compound & system & functional & nearest nonbonded approach of adsorbate C to surface N [Å] & largest Δd(C-F) on adsorption [Å] & largest Δd(C-H) on adsorption [Å] \\
\hline
CHF3 on a β-Si3N4(0001) substrate with NH2 and NH areal densities of 6.0 and 6.0 nm⁻², respectively & 0.67 intact molecules per nm² & r²SCAN+rVV10 & 3.18 & 0.006 & -0.004 \\